Calculated properties

band alignment (HSE06, as a correction to r²SCAN+rVV10) run on (100)-oriented diamond cubic Si surface [Fd-3m, cubic] finished: margin for making hydrogen at pH 7 by HSE06 = -0.22 eV, margin for making oxygen at pH 7 by HSE06 = 0.12 eV, limiting margin for splitting neutral water by HSE06 at the most stable face = -0.22 eV
r²SCAN+rVV10 run on (001)-oriented Au2SiS3 surface [Cmce, orthorhombic] finished: surface energy = 0.40 J/m2
HSE06 hybrid DFT run on NaMg2InTe4 [I-42m] finished: calculated least direct gap = 2.67 eV, calculated band gap with spin-orbit coupling = 2.40 eV
r²SCAN+rVV10 run on (21-30)-oriented SiP2O7 surface [P6_3/m, hexagonal] (remark: perhaps lowered by a distortion) finished: surface energy = 1.27 J/m2
r²SCAN+rVV10 run on HfInB [C2/m] finished: net magnetic moment = 0.00 μB/atom
r2SCAN meta-GGA run on Nb5N6 [C2/m] finished: density = 7.41 g/cm³, energy above competing phases = 68 meV/atom, cohesive energy = 6.75 eV/atom, states at Fermi level = 0.40 per eV per atom
r2SCAN meta-GGA run on Ca15MgIn31AlO64 [R3m, rhombohedral] finished: formation energy = -2.27 eV/atom
r²SCAN+rVV10 run on In22TcSiAs8Te24 [Cm, monoclinic] finished: volume = 33.2 Å³/atom
r²SCAN+rVV10 run on InGa3(BO3)4 [P2_1/c, monoclinic] finished: formation energy = -2.37 eV/atom
r2SCAN meta-GGA run on Zr2TiN [Immm], (103) surface finished: surface energy = 1.78 J/m2
r2SCAN meta-GGA run on (221)-oriented TaZn2Ga surface [P4/mmm, tetragonal] finished: work function = 4.44 eV
rev-vdW-DF2 run on AgGa6Br6Cl5 [P1] finished: density = 3.73 g/cm³, energy above competing phases = 61 meV/atom